Calculated properties

PET-MAD-S 1.6 (machine-learned potential) run on Ir₂PdCuB₂ [Cc, no. 9] finished: E_form = -0.30 eV per atom
SevenNet-0 (machine-learned potential) run on Na₂Zn₃Te₄ [P4̄3m, no. 215] finished: average volume per atom = 30.8 Å^3/atom